First-principles data

Ca<sub>2</sub>IrPd<sub>3</sub>Sn<sub>4</sub> [P-4m2], Pb<sub>Sn</sub> (site 1 of 3), 1 out of 16 | DFT-r2SCAN | density of states within about 0.4 eV of the Fermi energy: 0.441 states/eV per atom
Ga<sub>4</sub>N<sub>3</sub>As [Pm], V<sub>As</sub><sup>0</sup> (site 1 of 2), 32-atom supercell | r2SCAN+rVV10+SOC | density of states within about 0.4 eV of the Fermi energy: 0.065 states/eV per atom
Mg<sub>7</sub>Au<sub>2</sub>In [I4/mmm] | GAM | density of states within about 0.4 eV of the Fermi energy: 0.366 states/eV per atom
RhPdNi<sub>2</sub>Ge<sub>2</sub> [P4mm], Pd<sub>Ge</sub><sup>0</sup> (next to 4 Ni, 4 Pd and 1 Rh), 24-atom supercell | DFT (LDA) | density of states within about 0.4 eV of the Fermi energy: 0.738 states/eV per atom
Mn2CoB2 [Cmmm], Ni substituting for Mn, 12.5% Ni | DFT-r2SCAN | density of states within about 0.4 eV of the Fermi energy: 0.470 states/eV per atom | spin polarisation in the vicinity of the Fermi level: -9.52 % | net spin magnetic moment per cell: 22.55 μB | maximum site-projected spin moment: 2.636 μB
gamma-MoC [P-6m2] | OFR2 | density of states within about 0.4 eV of the Fermi energy: 0.224 states/eV per atom
Co<sub>6</sub>NiCu<sub>3</sub> [P3m1] | AM05 | density of states within about 0.4 eV of the Fermi energy: 0.967 states/eV per atom | spin polarisation in the vicinity of the Fermi level: -56.13 % | maximum site-projected spin moment: 1.601 μB
Nb7Mo5 [Cmmm], neutral Mo vacancy (next to 8 Nb), 24-atom cell | DFT-HSE06 | density of states within about 0.4 eV of the Fermi energy: 0.720 states/eV per atom
Ca<sub>2</sub>RuIrO<sub>6</sub> [C2/m] | rMS-RPBEl | density of states within about 0.4 eV of the Fermi energy: 0.441 states/eV per atom | spin polarisation in the vicinity of the Fermi level: -10.84 % | maximum site-projected spin moment: 1.261 μB
LaAg<sub>4</sub>In<sub>8</sub> [C2/m] | DFT-HSE06 | density of states within about 0.4 eV of the Fermi energy: 0.310 states/eV per atom
Ca<sub>2</sub>IrCuN [P4/mmm], Sn<sub>Ir</sub>, 1 out of 6 | DFT-HSE06 | density of states within about 0.4 eV of the Fermi energy: 0.271 states/eV per atom
Ba<sub>2</sub>Pt<sub>3</sub>AgSn<sub>4</sub> [P-4m2] | DFT-r2SCAN | density of states within about 0.4 eV of the Fermi energy: 0.464 states/eV per atom
Zr<sub>5</sub>NbC<sub>6</sub> [C2/m], Si<sub>C</sub> (site 2 of 2), 1 out of 18 | DFT-HSE06 | density of states within about 0.4 eV of the Fermi energy: 0.168 states/eV per atom
Ta<sub>4</sub>CuGa [P4/mcc], O<sub>i</sub><sup>0</sup>, 24-atom supercell | DFT-HSE06 | density of states within about 0.4 eV of the Fermi energy: 0.481 states/eV per atom
ordered Ta<sub>0.6</sub>Nb<sub>0.4</sub>W [P2/m], W<sub>Ta</sub><sup>0</sup> (next to 1 Nb, 3 Ta and 4 W), 40-atom supercell | DFT-r2SCAN | density of states within about 0.4 eV of the Fermi energy: 0.731 states/eV per atom
MnCo<sub>6</sub>P<sub>4</sub> [P-6m2], V<sub>Co</sub><sup>0</sup> (11-fold site), 33-atom supercell | DFT-PBEsol | density of states within about 0.4 eV of the Fermi energy: 0.579 states/eV per atom | spin polarisation in the vicinity of the Fermi level: -28.89 % | net spin magnetic moment per cell: 12.62 μB | maximum site-projected spin moment: 3.524 μB